{"formula": "elementary step Al(C₂H₅)F₂* + * → Al(C₂H₅)F* + F* on Al₃Ti(110) with Al termination", "xc": "rev-vdW-DF2", "Al–F distance in the transition state, breaking bond [Å]": 3.12, "modulus of the imaginary harmonic frequency of the transition structure on a rigid slab [cm^-1]": 120, "transition-state net Bader charge of the adsorbate [e]": -1.44, "ZPE correction to the forward barrier [eV]": -0.02}
{"formula": "amorphous InGaZnO₄ (quenching rate = 3 K/ps) containing one interstitial O₂ molecule", "case": "at a site beside a void where it rests at charge 0 as a triplet O2 molecule, with O bonded to Zn at 2.25 Å, and O bonded to In at 2.52 Å", "xc": "HISS", "remark": "a learned potential made the glass; not checked against measurements, and a related check on crystals missed; one site in one model", "effective Hubbard correlation energy U of the defect [eV]": 0.55}
{"formula": "W segregated at the Σ5 (310)[001] symmetric tilt grain boundary in fcc Cu", "case": "solute swapped for a Cu atom 3.3 Å from the plane of the boundary, one per 0.81 nm² of boundary area", "xc": "DFT-r2SCAN", "remark": "this method missed its lab check", "dopant or impurity segregation energy, bulk Cu substitutional site as zero (negative if trapped) [eV]": -0.22}
{"formula": "isolated neutral Ne–Ga diatomic system", "case": "pair energy minus the sum of the isolated-atom energies, lowest state found", "xc": "scalar-relativistic r2SCAN", "remark": "not checked against measurements", "potential energy of interaction with the atoms 0.15 Å apart [eV]": 10390.4, "potential energy of interaction with the atoms 0.2 Å apart [eV]": 5946.9, "potential energy of interaction with the atoms 0.25 Å apart [eV]": 3798.6, "potential energy of interaction with the atoms 0.3 Å apart [eV]": 2511.0, "potential energy of interaction with the atoms 0.35 Å apart [eV]": 1692.5, "potential energy of interaction with the atoms 0.4 Å apart [eV]": 1176.4}
{"formula": "P on an Al site at the Σ3 (112)[11̄0] symmetric tilt grain boundary of L1_2-ordered Al₃Sc", "case": "one solute per 1.64 nm² of boundary area", "xc": "DFT-r2SCAN", "remark": "not checked against measurements; the host has moments that may be an artifact; the cut leaves faces that lie above the crystal's plain ones", "effect of solute on work of separation, per solute atom, Rice-Wang (positive = cohesion-enhancing, negative = embrittling), ground-state solute site on either fracture surface [eV]": -0.64, "change in the Griffith work of interfacial separation due to the solute (most stable site on either fracture surface) [J m-2]": -0.06, "surface segregation energy from a substitutional site in bulk Al₃Sc, solute at its most stable site on either fracture surface (negative if bound) [eV]": -1.87}
{"formula": "GeH₄ on Mo(110) with one threefold-hollow O per two surface Mo atoms in a (2×1) arrangement", "case": "molecular adsorption, coverage 0.89 nm⁻²", "xc": "r2SCAN+rVV10", "remark": "at best metastable, as a reacted form is lower in r2SCAN+rVV10", "length of the shortest adsorbate-to-surface H-Mo bond [Å]": 1.98, "largest change in d(Ge–H) from the free to the adsorbed molecule [Å]": 0.097}
{"formula": "amorphous In-Ga-Zn oxide (In:Ga:Zn = 1:1:4)", "case": "In atom (bonded to 4 O at 2.01 to 2.10 Å), defect-free, quenched sample 1", "xc": "HSE06 on r2SCAN geometries", "remark": "such values missed their lab check, which had only other elements; a learned potential made the glass", "nuclear quadrupole interaction constant C_Q(¹¹⁵In) [MHz]": -152}
{"formula": "Pca2₁ ZrO₂", "case": "film orientation (001), biaxial strain -3%, domain state: single, tensor axes: 1 = long axis, 3 = P direction from the fluorite reference", "xc": "DFT (LDA)", "remark": "not checked against measurements", "e31 [C m⁻²]": -0.46, "e32 [C m⁻²]": -2.04, "e15 [C m⁻²]": 0.04, "e24 [C m⁻²]": 0.97}
{"formula": "TiN", "sg": "Fm3̄m, no. 225", "case": "randomly distributed N vacancies, concentration 24% on the nitrogen sublattice, 12.0 per 100 sites overall, frozen ions, orientationally averaged", "xc": "PBEsol + Kubo-Greenwood", "remark": "not checked against measurements", "residual resistivity ρ0 [uOhm cm]": 140, "specific residual resistivity of the defects ρ0/c [μΩ cm per % of sites]": 12}
{"formula": "Si₃N₄", "case": "nitrogen recoil atom, one simulation in a 182-atom β-Si₃N₄ cell at 0 K, 17.2 eV transferred to an atom outside the threefold axes with 3 bonds to Si, momentum tilted approx. 3° from [1̄010] and 55° from the direction of a bonded neighbour, N atom at forward distance 4.1 Å and lateral offset 0.5 Å", "xc": "r2SCAN molecular dynamics", "potential energy relative to the perfect crystal at 26.73 fs [eV]": 13.40, "potential energy relative to the perfect crystal at 39.31 fs [eV]": 14.30, "potential energy relative to the perfect crystal at 60.37 fs [eV]": 14.12, "potential energy relative to the perfect crystal at 88.11 fs [eV]": 13.40, "potential energy relative to the perfect crystal at 130.75 fs [eV]": 13.95, "potential energy relative to the perfect crystal at 195.06 fs [eV]": 13.21}
{"formula": "hexagonal La₂O₃", "sg": "P3̄m1, no. 164", "case": "O self-interstitial neighboring the H interstitial, charge 0, spin 1/2, about Cs symmetry, nucleus: O with 1 H at 1.47 Å and 4 La at 2.30 to 3.02 Å, part of the defect, 2.02 Å from the atom with the most spin", "xc": "DD-PBE0 on HSE06 geometries", "remark": "this charge is never the stable one", "isotropic ¹⁷O hyperfine constant A_iso [MHz]": -102, "uniaxial hyperfine constant b of the oxygen-17 nucleus (A∥ = a + 2b) [MHz]": -70.9, "eQV_zz/h at the ¹⁷O nucleus [MHz]": -6.93, "Voronoi spin population of the atom [electrons]": 0.421}
{"formula": "Ga-Zn-O in the amorphous phase (Ga:Zn at. ratio 1:2)", "case": "O atom (bonded to 4 Zn; 3.31 Å from the defect) at an O vacancy holding two H (charge +2; as one H on metal and a hydroxyl; the missing O was bonded to 2 Ga and 1 Zn; nearest metals Ga at 1.8 Å, Ga at 1.9 Å, Zn at 2.3 Å, Zn at 2.7 Å and Zn at 3.6 Å)", "xc": "DFT-r2SCAN", "remark": "such values missed their lab check; a learned potential made the glass", "oxygen-17 quadrupolar coupling C_Q [MHz]": 3.70, "quadrupolar asymmetry": 0.23}
{"formula": "Sc-doped wurtzite GaN with Sc on 25% of cation sites", "case": "(0001)-oriented film at +2% biaxial strain, single Ga₃₆Sc₁₂N₄₈ special quasirandom structure, monodomain", "xc": "DFT-r2SCAN", "remark": "not checked against measurements", "elastic tensor component C11 [GPa]": 277, "elastic tensor component C12 [GPa]": 118, "elastic tensor component C13 [GPa]": 109, "elastic tensor component C33 [GPa]": 229, "elastic tensor component C44 [GPa]": 89}
{"formula": "Al(NMe2)3 adsorbed on Ir(111), with a quarter layer of O in fcc hollows (2×2)", "case": "molecular adsorption, coverage 0.98 nm⁻²", "xc": "rev-vdW-DF2", "length of the shortest adsorbate-to-surface Al-O bond [Å]": 1.80}
{"formula": "gaseous SiH2Et", "case": "name: ethyldihydridosilicon", "xc": "ωB97M-V//ωB97X-D3(BJ)", "contribution of silicon 3p atomic orbitals to the molecular orbital holding the excess electron in the relaxed anion [%]": 71, "contribution of silicon 3s atomic orbitals to the molecular orbital holding the excess electron in the relaxed anion [%]": 17, "contribution of hydrogen 1s atomic orbitals to the molecular orbital holding the excess electron in the relaxed anion [%]": 5, "RMS radius of the excess-electron orbital in the relaxed anion [Å]": 1.9}
{"formula": "the gas-phase dissociative ionization e⁻ + AlMe3(py) → AlMe3⁺ + pyridine + 2 e⁻", "case": "py: pyridine", "xc": "ωB97M-V//ωB97X-D3(BJ)", "remark": "not checked against measurements", "thermodynamic threshold (T = 0 K) [eV]": 9.98}